Computed values

Formula  Symmetry  Functional  Remark  Result  experiment
rhombohedral copper chromium oxide CuCrO$_2$  R$\bar{3}$m  r2SCAN+D3  the highest polar mode's  TO phonon frequency at Γ 699 cm⁻¹  -
inverse spinel CoGa$_2$O$_4$  Imma  PBE0  in its own antiferromagnetic order  total magnetic moment per atom 0.0 Bohr magnetons per atom  -
cubic lutetium oxide Lu$_2$O$_3$  Ia$\bar{3}$  AM05  -  calculated bandgap energy 3.6 eV  band gap = 5.8 eV (cubic)
Nb2CAs MAX phase  P63/mmc  vdW-DF3-opt2  the same as without the splitting, since it is a metal in vdW-DF3-opt2  highest Γ-point phonon frequency including LO-TO splitting 615 cm⁻¹  -